Computed values

SrAs (P-62m), at 600 K by r2SCAN+rVV10 => median phonon MFP for thermal transport 13 nm, median v_g of heat-carrying phonons 2.2 km s⁻¹, median τ_ph (heat carriers) 5.6 ps
ZrAg4Se4 (I-42m), hole carriers by r2SCAN with spin–orbit coupling => (S²σ/τ)_max at T = 300 K 12 ×10¹⁰ W/(m K² s), (S²σ/τ)_max at T = 600 K 28 ×10¹⁰ W/(m K² s), (S²σ/τ)_max at T = 900 K 36 ×10¹⁰ W/(m K² s)
BaMn2P4O14 (P-1), for T = 300 K by r2SCAN+U => cubic anharmonicity of the forces at classical thermal amplitudes as a percentage of the harmonic term 13, percentage contribution of four-phonon processes to the scattering of heat-carrying phonons 7, percentage of κ_lat carried by phonon coherences 9
Ni7Co (P-6m2) by DFT-r2SCAN => max. phonon frequency 291 cm⁻¹, phonon band center 196 cm⁻¹, equivalent Debye temperature for the first phonon frequency moment 377 K, largest phonon band gap 0 cm⁻¹, zero-point vibrational energy 36.5 meV/atom, gravimetric heat capacity at constant volume (298 K) 0.393 J/g·K
GaMnBi2O6 (P1) by r2SCAN+U and HSE06 => maximum longitudinal piezoelectric stress coefficient 4.55 C/m², largest longitudinal piezoelectric charge coefficient 59.4 pC/N, maximum piezoelectric strain constant in shear 100 pC/N, magnitude of the hydrostatic piezoelectric coefficient d_h 31.8 pC/N, longitudinal piezoelectric g constant maximised over direction 152 mV m/N, largest electromechanical coupling k_t² 35.7 %
Nb2Li6O7 (P-1) by r2SCAN with spin–orbit coupling (remark: The undoped crystal's own electrons and holes change the coefficient by 10 μV/K or more up to 10¹⁹ per cm³ at 600 K and up to 10²⁰ at 900 K, and the second set's often at heavier doping and lower temperature too. Those values hang on the gap, and on giving electrons and holes the same relaxation time. r2SCAN usually makes a gap too narrow. HSE06 gives these bands a gap of 1.28 eV) => undoped Seebeck coefficient at 300 K in the density-of-states scattering model -596 μV/K, undoped Seebeck coefficient at 600 K in the density-of-states scattering model -284 μV/K, undoped Seebeck coefficient at 900 K in the density-of-states scattering model -152 μV/K
Ga2GeSe (I-42d) by HSE06 with spin–orbit coupling => intrinsic electron or hole concentration at 900 K 1.6e+16 cm⁻³
Fe(BF4)2 (C2/m) by r2SCAN+U+rVV10 => magnetization M 0.00 μB/atom
Er2Se3O9 (P-1), for T = 300 K by DFT-r2SCAN => frequency below which phonons contribute 50% of κ_L 37 cm⁻¹, frequency below which phonons contribute 90% of κ_L 109 cm⁻¹
Sn2In2CuAgS8 (Imm2) by DFT-r2SCAN => band center of the strongest IR absorption 215 cm⁻¹, maximum IR mode intensity 1432 km/mol, total infrared intensity 4530 km/mol, maximum polar LO phonon wavenumber 372 cm⁻¹
Ga2CoS4 (I-42m), for T = 600 K by DFT-r2SCAN => ω at 50% κ_ph accumulation (100 nm grains) 69 cm⁻¹, ω at 90% κ_ph accumulation (100 nm grains) 125 cm⁻¹
V2ScBiO8 (P-3m1), mobile electrons by HSE06 with spin–orbit coupling => absolute Seebeck coefficient S(T = 900 K) at doping level N = 1e+18 cm⁻³ -731 μV/K, absolute Seebeck coefficient S(T = 900 K) at doping level N = 1e+19 cm⁻³ -532 μV/K, absolute Seebeck coefficient S(T = 900 K) at doping level N = 1e+20 cm⁻³ -334 μV/K, absolute Seebeck coefficient S(T = 900 K) at doping level N = 1e+21 cm⁻³ -137 μV/K
Ac3O4Br (Cmcm) by DFT-r2SCAN (remark: has imaginary modes; without LO-TO splitting) => ω_max(Γ) 502 cm⁻¹
Sn2Ca3Sr (Pmc2_1) by DFT-r2SCAN => average energy of the polar longitudinal-optic modes 18 meV
Cr2Al (I4/mmm) by DFT-r2SCAN => rms atomic displacement of chromium per Cartesian direction at 298 K 0.060 Å, rms atomic displacement of aluminum per Cartesian direction at 298 K 0.067 Å
Sc2GeSe4 (Fd-3m) by HSE06 with spin–orbit coupling => intrinsic electron or hole concentration at 600 K 3.5e+15 cm⁻³, intrinsic electron or hole concentration at 900 K 3.1e+17 cm⁻³
Ca3YAs3 (P213) by DFT-r2SCAN => Ca-projected ⟨ω_ph⟩ 175 cm⁻¹, Y-projected ⟨ω_ph⟩ 129 cm⁻¹, As-projected ⟨ω_ph⟩ 139 cm⁻¹
ZrOTe (P4/nmm) by r2SCAN+rVV10 => rms atomic displacement of zirconium per Cartesian direction at 298 K 0.074 Å, rms atomic displacement of oxygen per Cartesian direction at 298 K 0.078 Å, rms atomic displacement of tellurium per Cartesian direction at 298 K 0.088 Å
CdMg2O3 (P-3m1), mobile electrons by HSE06 with spin–orbit coupling => absolute Seebeck coefficient S(T = 600 K) at doping level N = 1e+18 cm⁻³ -441 μV/K, absolute Seebeck coefficient S(T = 600 K) at doping level N = 1e+19 cm⁻³ -248 μV/K, absolute Seebeck coefficient S(T = 600 K) at doping level N = 1e+20 cm⁻³ -90 μV/K
Cu3SbS3 (P2_12_12_1), mobile electrons by r2SCAN with spin–orbit coupling (remark: The undoped crystal's own electrons and holes change the coefficient by 10 μV/K or more up to 10¹⁸ per cm³ at 900 K, and the second set's often at heavier doping and lower temperature too. Those values hang on the gap, and on giving electrons and holes the same relaxation time. r2SCAN usually makes a gap too narrow. HSE06 gives these bands a gap of 1.93 eV) => absolute Seebeck coefficient S(T = 600 K) at doping level N = 1e+18 cm⁻³ -688 μV/K, absolute Seebeck coefficient S(T = 600 K) at doping level N = 1e+19 cm⁻³ -490 μV/K, absolute Seebeck coefficient S(T = 600 K) at doping level N = 1e+20 cm⁻³ -294 μV/K, absolute Seebeck coefficient S(T = 600 K) at doping level N = 1e+21 cm⁻³ -112 μV/K
CsW3Cl9 (P-3), at 600 K by r2SCAN+U+rVV10 => lattice component of thermal conductivity (κ_l) 0.33 W/(m K), isotopically pure κ_ph 0.34 W/(m K), κ_ph with boundary scattering for 100 nm grains 0.32 W/(m K), lattice thermal diffusivity α_L 0.21 mm²/s, heat capacity at constant volume (C_v) 1.63 MJ/(m³ K), heat-capacity-weighted anharmonic phonon linewidth as a percentage of frequency 4.3
Fe4DyBaO7 (P1) by r2SCAN+U (remark: without LO-TO splitting) => ω_max(Γ) 630 cm⁻¹
PdTa2Se6 (C2/m) by r2SCAN with spin–orbit coupling (remark: The undoped crystal's own electrons and holes change the coefficient by 10 μV/K or more up to 10²⁰ per cm³ at 300 K, up to 10²⁰ at 600 K and up to 10²¹ at 900 K, and the second set's often at heavier doping and lower temperature too. Those values, of which some even have their sign reversed, hang on the overlap, and on giving electrons and holes the same relaxation time. r2SCAN can close a real gap. HSE06 gives these bands no gap) => intrinsic electron or hole concentration at 300 K 3.3e+20 cm⁻³, intrinsic electron or hole concentration at 600 K 3.7e+20 cm⁻³, intrinsic electron or hole concentration at 900 K 4.3e+20 cm⁻³
Ba2GeP2 (P2_1/c) by r2SCAN+rVV10 => E_f -1.07 eV atom⁻¹